First-principles data

magnesium tantalum selenide MgTa2Se4 (No. 58) / SOGGA / hole mass (harmonic mean over directions): 0.696 m_e / shear modulus (Hill average): 49.96 GPa / Young's modulus (Hill average): 124.6 GPa / highest zone-centre vibration of the computed cell: 342.7 cm⁻¹ / Poisson's ratio (Hill average): 0.247 / longitudinal speed of sound in a polycrystal: 4.204 km/s
Rb2InBiBr4Cl2 (No. 1) / GGA-PBEsol / hole mass (harmonic mean over directions): 0.192 m_e / energy of mixing from Rb2InBiCl6 and Rb2InBiBr6 in the R3 structure: 0.788 meV/atom
copper molybdenum selenide Cu2MoSe4 (No. 121), 2D slab, 1 layer / r²SCAN+rVV10 / hole mass (harmonic mean over directions): 0.448 m_e
YS2 (P21/c) / r2SCAN meta-GGA / hole mass (harmonic mean over directions): 0.355 m_e / shear modulus (Hill average): 47.56 GPa / Young's modulus (Hill average): 120.3 GPa / Poisson's ratio (Hill average): 0.265 / longitudinal speed of sound in a polycrystal: 5.951 km/s
rhombohedral zinc germanate / GGA-PBEsol (remark: doubtful) / hole mass (harmonic mean over directions): 3.502 m_e
W2Mo3S4Se6 (Cm) / rVV10 / hole mass (harmonic mean over directions): 0.861 m_e
barium yttrium copper selenide BaYCuSe3 (No. 11) / MS-PBEl (remark: doubtful) / hole mass (harmonic mean over directions): 0.918 m_e
zinc cadmium oxide ZnCd3O8 (No. 148) / r2SCAN meta-GGA / hole mass (harmonic mean over directions): 1.157 m_e
Zn2SnSe2S2 (No. 3) / SOGGA11 / hole mass (harmonic mean over directions): 0.656 m_e / median energy of the optical transitions: 5.542 eV / energy of mixing from Zn2SnSe4 and Zn2SnS4 in the P-42m structure: 6.283 meV/atom
SrFeO6I (P312) / r2SCAN meta-GGA (remark: not the ground state; doubtful) / hole mass (harmonic mean over directions): 4.085 m_e
lithium lanthanum tantalum oxide LiLa2TaO6 (No. 148) / BLYP / hole mass (harmonic mean over directions): 1.430 m_e
Ca2CdAsSb (No. 36) / WC / hole mass (harmonic mean over directions): 0.334 m_e
cesium potassium bromide CsK2Br3 (No. 164) / EV93 / hole mass (harmonic mean over directions): 1.796 m_e
Sn2HfSiO6 (No. 146) / r2SCAN meta-GGA / hole mass (harmonic mean over directions): 0.470 m_e
InGa3TeSe3 (Cm), sheet, 1 layer / DFT-LDA / hole mass (harmonic mean over directions): 0.222 m_e
Ti2Ni2AlBi (I-42d) / SOGGA (remark: doubtful) / hole mass (harmonic mean over directions): 1.181 m_e
lanthanum yttrium indium selenide LaY2In3Se6 (No. 12) / r2SCAN meta-GGA / hole mass (harmonic mean over directions): 0.255 m_e / shear modulus (Hill average): 21.64 GPa / Young's modulus (Hill average): 54.78 GPa / energy of mixing from YInSe2 and LaInSe2 in the R-3m structure: 4.087 meV/atom / Poisson's ratio (Hill average): 0.266 / longitudinal speed of sound in a polycrystal: 3.582 km/s
Rb2PdSSe (No. 36) / r²SCAN+D3(BJ)-ATM (remark: doubtful) / hole mass (harmonic mean over directions): 1.482 m_e
In4Se3S (No. 10), 2D slab, 1 layer / rVV10 (remark: doubtful) / hole mass (harmonic mean over directions): 3.642 m_e
barium magnesium bismuth fluoride BaMgBiF (No. 129) / DFT-LDA / hole mass (harmonic mean over directions): 0.310 m_e
B4P3Sb (No. 121) / GGA-PBEsol (remark: doubtful: it relaxed to a cell whose proportions differ from the given one's by over 8%) / hole mass (harmonic mean over directions): 0.274 m_e
HgB2SnO6 (No. 148) / GGA-PBEsol / hole mass (harmonic mean over directions): 1.657 m_e / shear modulus (Hill average): 39.08 GPa / Young's modulus (Hill average): 107.2 GPa / elastic constant C11: 267.8 GPa / elastic constant C12: 130.3 GPa / elastic constant C13: 101.1 GPa
Hf3Zr2S4Se6 (No. 8) / rVV10 / hole mass (harmonic mean over directions): 0.581 m_e / shear modulus (Hill average): 23.28 GPa / Young's modulus (Hill average): 57.56 GPa / Poisson's ratio (Hill average): 0.236
yttrium scandium niobium oxide YScNb2O8 (No. 82) / GGA-PBEsol (remark: doubtful) / hole mass (harmonic mean over directions): 1.850 m_e
B6P (R-3m) / GGA-PBEsol / hole mass (harmonic mean over directions): 0.718 m_e / highest zone-centre vibration of the computed cell: 1057 cm⁻¹
AgBiOSe (P4/nmm) / N12 (remark: doubtful) / hole mass (harmonic mean over directions): 0.454 m_e
InTaOBr4 (No. 5), 2D slab, 1 layer / r²SCAN+rVV10 / hole mass (harmonic mean over directions): 0.480 m_e
YBiO2I2 (No. 99) / rVV10 / hole mass (harmonic mean over directions): 0.665 m_e / shear modulus (Hill average): 21.86 GPa / Young's modulus (Hill average): 54.86 GPa / elastic constant C11: 111.2 GPa / elastic constant C12: 35.77 GPa
RaBiSbO6 (C2) / GGA-PBEsol (remark: doubtful) / hole mass (harmonic mean over directions): 2.685 m_e
scandium aluminum nitride Sc2AlN3 (No. 11) / GGA-PBEsol / hole mass (harmonic mean over directions): 0.428 m_e / shear modulus (Hill average): 155.6 GPa / Young's modulus (Hill average): 378.5 GPa / Poisson's ratio (Hill average): 0.216 / longitudinal speed of sound in a polycrystal: 10.00 km/s
MgAs3P (No. 7) / r²SCAN+rVV10 / hole mass (harmonic mean over directions): 0.306 m_e / median energy of the optical transitions: 4.078 eV
yttrium scandium aluminum nitride YSc2Al2N5 (No. 12) / GGA-PBEsol / hole mass (harmonic mean over directions): 0.459 m_e